Calculated properties

[rev-vdW-DF2//r2SCAN+rVV10] pristine Ru(0001), reaction HfCl4 → HfCl3* + Cl* at a full inhibitor layer of iodoethane (bound by EtI → C2H4* + I* + ½ H2; 2.5 per nm²), less one molecule per cell,, 1.57 nm² cell (remark: not checked against measurements; from a constrained structure, not a true saddle): apparent activation energy relative to the separated reactants = -1.87 eV, activation energy Ea referenced to the adsorbed state = 0.43 eV, inhibitor-induced shift in transition-state energy (inhibited minus uninhibited surface, each at its best site) = 0.46 eV
[HSE] beta-trisilicon tetranitride, interstitial Pt, in its lowest form at each charge (remark: not checked against measurements): ε(0/2-) − Ev = 4.14 eV, shift per unit pressure of the (0/-2) defect level measured from the valence band edge, ET − EV = 2 meV/GPa, linear pressure coefficient of E_CBM − ε(0/-2) = 12 meV/GPa
[r2SCAN-D4//ωB97X-D3(BJ)] gas-phase dissociative electron attachment e⁻ + Mo(O)Me → MoMe + O⁻ (remark: not checked against measurements): thermodynamic threshold energy at 0 K = 4.60 eV
[r²SCAN] cubic wolfram (space group Im-3m), B bound to a monovacancy, B next to 5 W: minimum B-W distance = 2.36 Å, off-center displacement of B from the vacancy at the nearest ideal W site = 0.77 Å